DFT results

Ba2SrPbPt2O6 (Cm), -0.8% biaxial strain in the (010) plane | DFT (r2SCAN) | energy relative to the unstrained cell 1.300 meV/atom | mean in-plane stress, positive in tension -1.598 GPa
Zn$_{3}$BeSe$_{4}$ (Pm), +2.4% (010) biaxial strain, out-of-plane dimension fixed | DFT (r2SCAN) | energy relative to the unstrained cell 11.98 meV/atom | mean in-plane stress, positive in tension 3.568 GPa